rev-vdW-DF2 predicts that ZrS$_{2}$ (P6$_{3}$mc) ((0001) plane strained biaxially by -1.5%) has a lowest zone-center optical phonon frequency (negative if imaginary) of 22.94 cm^-1.
DFT-PBEsol gives MoIr (P$\bar{6}$m2) (remark: without LO-TO splitting) a maximum zone-center phonon frequency (no LO-TO splitting) of 201 cm^-1.
DFT-PBEsol predicts that Y$_{2}$C$_{3}$N$_{6}$ (C2/m) ((001) plane strained biaxially by -1.5%) (remark: without LO-TO splitting) has a maximum zone-center phonon frequency (no LO-TO splitting) of 2092 cm^-1.
DFT-PBEsol predicts that CaZnOS (P6$_{3}$mc) (-0.75% [11$\bar{2}$0] uniaxial strain) has a static relative permittivity of 10.9.
vdW-DF3-opt1 gives ZrSnPt$_{3}$Se$_{10}$ (P3m1) an enthalpy of formation of -0.57 eV atom⁻¹.
r²SCAN+D3(BJ) gives MgAl$_{2}$Se$_{4}$ (R$\bar{3}$m) a lowest zone-center optical phonon frequency (negative if imaginary) of 41.76 cm^-1.
r²SCAN+rVV10 predicts that Mg$_{2}$HgZn$_{3}$Te$_{6}$ (P3m1) has an average volume per atom of 30.9 Å3/atom.
PET-OMat-S (machine-learned potential) predicts that Ta$_{2}$CrMn$_{2}$Fe (C2/m) (remark: without LO-TO splitting) has a maximum zone-center phonon frequency (no LO-TO splitting) of 333 cm^-1.
DFT-r2SCAN predicts that zinc-blende CdS (F-43m) (+2% uniaxial strain along [001], other dimensions held) has an elastic strain energy of 2.306 meV per atom and a uniaxial normal stress (compression negative) of 1.438 GPa.
DFT-PBEsol gives K$_{2}$CoF$_{2}$Br$_{2}$ (C2/m) ((001) plane strained biaxially by -1%) (remark: doubtful: the cell isn't fully relaxed) a maximum site-projected spin moment of 2.429 μB, an elastic strain energy of 1.101 meV per atom and a mean in-plane normal stress in the tension-positive convention of -0.304 GPa.
DFT-PBEsol predicts that CuPt-ordered InAlP2 (R3m) (-3% biaxial strain in the (0001) plane, other dimensions held) (remark: without LO-TO splitting) has a maximum zone-center phonon frequency (no LO-TO splitting) of 444 cm^-1.
Experiment gives unstrained CaS (oldhamite, Fm-3m) a density of 2.58 g/cm³ (specific gravity). DFT-r2SCAN gives CaS (P63/mmc) (-0.5% uniaxial strain along [11-20]) a c of 6.911 Å, a density ρ of 2.556 g/cc, an average nearest-neighbor distance ⟨d$_{NN}$⟩ of 2.863 Å, a shortest S–X distance (X in the first shell) of 2.863 Å, a largest S–ligand distance in the first coordination shell of 2.868 Å and an avg. transverse strain ε$_{T}$ of 0.111 %.
BEEF-vdW gives CaMgRh$_{2}$Ge$_{2}$ (P$\bar{3}$m1) an average volume per atom of 18.8 Å3/atom.
DFT-r2SCAN predicts that ZrNbV$_{4}$ (F$\bar{4}$3m) (in the unit cell of TaNbV$_{4}$) has a near-Fermi-level density of states (DOS, window half-width ≈ 0.2 eV) of 1.611 states/eV per atom, a ħω_p (directional average) of 3.841 eV and a ⟨ρλ⟩ (orientational average) of 8.299 10⁻¹⁶ Ω m².
DFT-r2SCAN gives Cs$_{2}$LiRhCl$_{6}$ (P$\bar{3}$m1) (remark: without LO-TO splitting) a maximum zone-center phonon frequency (no LO-TO splitting) of 340 cm^-1.
DFT-HSE06 predicts that In$_{3}$Al$_{2}$Ga$_{2}$SbAs$_{6}$ (Cm) has an effective mass of electrons of 0.06 m_0.
GFN1-xTB (tight binding) predicts that Mo$_{3}$S$_{3}$Se$_{2}$Te (P3m1) (+0.8% [1$\bar{1}$00] uniaxial strain) (remark: doubtful: it relaxed to a cell whose proportions differ from the given one's by over 8%) has an average volume per atom of 18.7 Å3/atom.
DFT-PBEsol gives KInSi$_{2}$O$_{6}$ (C2/c) a θ$_{D}$ from the mean sound velocity of 530.3 K.
vdW-DF-C09 predicts that Ti3Si5 (P-62m) has an average volume per atom of 14.3 Å3/atom.
DFT (LDA) predicts that CaAuSb (P6$_{3}$mc) has an elastic tensor component C$_{33}$ of 87.36 GPa, an elastic tensor component C$_{44}$ of 44.17 GPa, a Poisson's ratio (Voigt–Reuss–Hill average) of 0.287, a longitudinal acoustic velocity (polycrystalline average) of 3.756 km s⁻¹, a shear sound speed (polycrystalline) of 2.051 km s⁻¹ and a θ$_{D}$ from the mean sound velocity of 239.8 K.
HSE12s gives TiSn$_{3}$S$_{5}$Se$_{3}$ (R3m) (in the unit cell of ZrSn$_{3}$S$_{5}$Se$_{3}$) a calculated minimum direct band gap of 0.952 eV.
DFT-PBEsol predicts that Fe$_{4}$Ni$_{5}$ (I4/mmm) has a shear sound speed (polycrystalline) of 2.920 km s⁻¹ and a θ$_{D}$ from the mean sound velocity of 441.7 K.
DFT-PBEsol predicts that CdZn$_{2}$Te$_{3}$ (Cc) ((001) plane strained biaxially by +1.5%) has an average volume per atom of 30.4 Å3/atom.
DFT-PBEsol gives Na2TiTeO6 (R3) (-2.4% biaxial strain in the (0001) plane) (remark: without LO-TO splitting) a maximum zone-center phonon frequency (no LO-TO splitting) of 699 cm^-1.
HSE12s predicts that CaHfIr2Al (I-4m2) has an average volume per atom of 19.9 Å3/atom.
DFT-r2SCAN gives VCoGe (P6$_{3}$/mmc) ((0001) plane strained biaxially by -0.8%) a unit-cell parameter a of 4.053 Å, a c of 5.115 Å, a density ρ of 8.329 g/cc, an average nearest-neighbor distance ⟨d$_{NN}$⟩ of 2.413 Å, a shortest Ge–X distance (X in the first shell) of 2.340 Å and a largest Ge–ligand distance in the first coordination shell of 2.667 Å.
DFT-PBEsol gives ordered In$_{0.5}$Al$_{0.5}$Au (P4/mmm) an enthalpy of formation of -0.21 eV atom⁻¹.
DFT-r2SCAN predicts that GaAlS$_{3}$ (R3c) has an average volume per atom of 17.7 Å3/atom.
PET-OMAD-S (machine-learned potential) gives PdAg (P-6m2) (remark: without LO-TO splitting) a maximum zone-center phonon frequency (no LO-TO splitting) of 204 cm^-1.
r²SCAN+rVV10 predicts that W3N2 (R-3m) has a calculated bandgap energy of 0.00 eV.
DFT-PBEsol gives Sc2NO (R-3m) (remark: without LO-TO splitting) a maximum zone-center phonon frequency (no LO-TO splitting) of 544 cm^-1.
DFT (LDA) predicts that O1-NiO$_{2}$ (-0.8% [1$\bar{1}$00] uniaxial strain) (remark: doubtful: it relaxed to a cell whose proportions differ from the given one's by over 8%; without LO-TO splitting) has a maximum zone-center phonon frequency (no LO-TO splitting) of 666 cm^-1.